DFT results

r²SCAN run on N vacancy near the SiO2/polar-GaN interfaces, 0.7 Å into the GaN from interface 2, the N face, (000-1), of GaN against SiO2, at a site bonded to 3 Ga + 1 Si (remark: one site in one model; a metastable level in HSE06; the defect moves or rebonds away from this site; includes a wider rearrangement of the stack; the same calculation in HSE06 missed its lab check) finished: (+3/+2) charge transition level above the VBM of GaN = 1.60 eV
HSE06 run on an N vacancy near the interface of Si3N4 on GaN(1-100), 1.6 Å into the GaN from interface 2, at a site bonded to 4 Ga (remark: one site in one model; one charge is only metastable; a charge may be bound only by the small cell; this method missed its lab check) finished: (-2/-3) charge transition level above the VBM of GaN = 4.14 eV, trap level (-2/-3) below E_C of GaN = -0.93 eV, E_t − E_v (-2/-3), a-Si3N4 = 3.14 eV, conduction band minimum of amorphous Si3N4 minus the (-2/-3) charge transition level = 1.31 eV
r²SCAN run on Ga-site vacancy with H added, near the interface of Al2O3 on GaN(0001), 0.8 Å into the GaN from interface 1, the Ga face, (0001), of GaN against Al2O3 (remark: one site in one model; a metastable level in HSE06; includes a wider rearrangement of the stack; the same calculation in HSE06 missed its lab check) finished: (+2/+1) charge transition level above the VBM of GaN = 2.02 eV